{"compound": "gas-phase dissociative electron attachment e⁻ + Te(NEt2)(OH) → Te(OH) + NEt2⁻", "method": "CCSD(T)//ωB97X-D3(BJ)", "remark": "not checked against measurements", "thermodynamic threshold energy at 0 K [eV]": 1.31}